Computed values

When an In atom (bonded to 5 O; to 6 O without the defect; 3.78 Å from the defect) at interstitial H (charge -1; as a hydroxyl; nearest metals Zn at 2.4 Å, Ga at 2.5 Å, Ga at 2.5 Å, In at 2.7 Å and Zn at 3.2 Å) in amorphous-phase InGaZnO4 is calculated with DFT (r2SCAN) (remark: such values missed their lab check, which had only other elements; a learned potential made the glass; metals trap two of the electrons, and in HSE06 such forms are almost never as stable as charge +1; includes a lasting rearrangement of the glass; the sign means little, as η is near 1), the ¹¹⁵In C_Q is 153 MHz and the electric field gradient asymmetry parameter is 0.95.